crystal  symmetry  case  theory  remark  result
low-density non-crystalline InGaZnO4 (mass density 5.24 g/cm³)  -  O atom (neighbours Ga at 1.82 Å (which has 4 O), Zn at 1.92 Å (4 O), Zn at 1.98 Å (3 O); 2.96 Å from the defect) at interstitial H (charge -1; as H on metal; nearest metals Zn at 1.6 Å, Zn at 1.7 Å, Ga at 2.7 Å, Zn at 3.1 Å and In at 3.1 Å)  LAK ΔSCF on r²SCAN geometries  not checked against measurements; a learned potential made the glass; usually not the lowest form at this charge; without the cell's charged background, about 0.2 eV higher per unit of positive charge  O 1s core-level shift (CLS) from the mean O binding energy in the pristine film -0.26 eV
alpha-quartz silicon(IV) oxide  P3221  Mg-S pair (MgSi–SO), charge +2, atom: O with 1 S at 1.60 Å and 1 Si at 1.72 Å, 1.5 Å from the defect  HSE06 ΔSCF on r²SCAN geometries  such values missed their lab check  O 1s BE shift vs. pristine crystal 2.80 eV